DFT results

- hydroxylated anatase TiO₂(001) slab with 4.7 terminally bound OH per nm² of surface, surface Ti atom (bonded to 5 O, and to N of the adsorbate; 1.5 Å below the adsorbate-free surface's top heavy atom) beside the adsorbed product of the step O-H* + O-Ti(NMe2)3* → (O)2Ti(NMe2)2* + HNMe2 (earlier: Ti(NMe2)4 binds at O-H and loses NMe2 as HNMe2), coverage 0.78 per nm²: r2SCAN ΔSCF on r2SCAN+rVV10 geometries (remark: its lab check passed, but had no case like this; the real surface's full reconstruction is left out; the product may have lower forms; less sure for a transition metal in a compound) Ti 2p3/2 BE shift from the substrate line (initial-state part only) -0.37 eV
- β-Si₃N₄(0001) (6.0 NH₂/nm², 6.0 NH/nm²), Ti atom (in C6H18N3Ti; bonded to 3 N, and to N of the surface) of the adsorbed product of the step N-H* + Ti(NMe2)4 → N-Ti(NMe2)3* + HNMe2, coverage 0.67 per nm²: r2SCAN ΔSCF on r2SCAN+rVV10 geometries (remark: not checked against measurements; the product may have lower forms; less sure for a transition metal in a compound) initial-state part of the Ti 2p3/2 shift (relative to Ti bonded to 4 N in gaseous Ti(NMe2)4) 0.27 eV